First-principles data

Q: What does r2SCAN give for molybdenum atom in place of scandium at the Σ5 [001](310) symmetric tilt grain boundary in L12 Al3Sc (one solute atom per 1.06 nm²) (remark: not checked against measurements)?
A: The lowest segregation energy, referenced to a substitutional site in bulk Al3Sc (negative values favour segregation) is -0.73 eV.